crystal & system & theory & remark & removal energy (at the easiest site found, with any ligands taken from the surface) [eV] \\
\hline
Si₀.₅Ge₀.₅(100)-(2×1) surface with one H on each dimer atom, after I has replaced 4.9 H per nm² & removal of one surface atom as GeI(g), surface area of 1.23 nm² per cell & HSE06//r²SCAN+rVV10 & not checked against measurements; an upper bound; one random arrangement of the alloy & 4.48 \\
4H-SiC(0001), with one H on each top Si atom, after adsorbing 12.2 H per nm² & removal of one surface atom as SiH4(g), surface area of 0.98 nm² per cell & RPBE//r²SCAN+rVV10 & not checked against measurements; a rebuilt layer, which a real surface needn't reach; an upper bound; on the hexagonally stacked one of this polytype's two terraces & 1.66 \\
initially bare amorphous InGaZnO4, after replacing 1.7 O per nm² by 2 Br each & removal of one surface atom as GaBr3(g), 1.16 nm² cell & HSE06//r²SCAN+rVV10 & not checked against measurements; an upper bound; one patch of a glass that a learned potential made & 4.87 \\
H-terminated Si(100)-(2×1), one H per dimer atom, after substituting F for 5.1 H per nm² & removal of one surface atom as SiF(g), surface area of 1.18 nm² per cell & rev-vdW-DF2//r²SCAN+rVV10 & not checked against measurements; an upper bound & 5.57 \\
Cl/Cu(110) with 5.6 Cl atoms nm⁻² adsorbed on the originally clean surface & removal of one surface atom as CuCl(g), surface area of 0.72 nm² per cell & RPBE//r²SCAN+rVV10 & not checked against measurements; an upper bound & 2.75 \\
initially bare α-Al2O3(0001), after adsorbing 15.3 HCl per nm² & removal of one surface atom as AlCl3(g), 1.37 nm² cell & HSE06//r²SCAN+rVV10 & not checked against measurements; a rebuilt layer, which a real surface needn't reach; an upper bound & 0.02 \\
H-adsorbed InP(110) (θ = 10.9 H/nm², initially adsorbate-free surface) & removal of one surface atom as InH2(g), surface area of 1.47 nm² per cell & RPBE//r²SCAN+rVV10 & not checked against measurements; a rebuilt layer, which a real surface needn't reach; an upper bound & 3.03 \\